DFT results

## bare (100)-oriented MgO substrate, etch step COF2(g) → COF (on 1 Mg and 1 O) + F (on 2 Mg), with the surface's Mg-O parted (COF2 breaking its C-F bond), periodic slab with a lateral area of 1.41 nm²
r²SCAN+rVV10 results
remark: not checked against measurements; a lower path may exist; the path starts from an adduct; the saddle covers only a later part of the step; the saddle may be that of another motion
activation barrier (from the start of the path): 0.76 eV
transition-state energy (relative to the separated reactants): -0.78 eV

## vacancy-compensated Ga-doped Pca2₁ ZrO2, Ga on 12.5% of cation sites and vacancies on 3.12% of O sites, (111) film, 0% biaxial strain, one Zr28Ga4O62 SQS
DFT (r2SCAN) results
remark: not checked against measurements; the polar phase is strongly distorted
mean static permittivity (at fixed strain): 30.8
static permittivity normal to the film (at fixed strain): 35.4
mean optical permittivity: 4.84
static permittivity along the long axis a (at fixed strain): 20.9
static permittivity along b (at fixed strain): 30.3
static permittivity along the polar axis c (at fixed strain): 41.1

## conversion of surface-bound HCOOH to surface-bound COOH and one H adatom on Mo(321) with acac preadsorbed at an areal density of 1.8 nm⁻², 1.67 nm² cell, acac: acetylacetonate
rev-vdW-DF2 results
remark: this method missed its lab check on clean surfaces' barriers; the layer has a lower arrangement that the search missed
activation barrier from the adsorbed reactant: 0.23 eV
reverse activation barrier from the separately adsorbed products: 1.06 eV

## Si-Si oxidation by ClO⁻(aq) at SiH(OH)-Si (edge of H-passivated Si10 cage, Si(100) cluster model), microsolvated by 3 additional H2O, c(etchant) = 1 mol/L, oxidation in multiple steps
PBE0-D3(BJ)/SMD//B3LYP-D4 results
remark: this method missed its lab check; the change with temperature is unreliable; only the oxidant's O transfer was searched, and its Cl transfer may be much faster
log10 of the Eyring rate per bond in s⁻¹ (80 °C, 1 mol/L of etchant): 4.9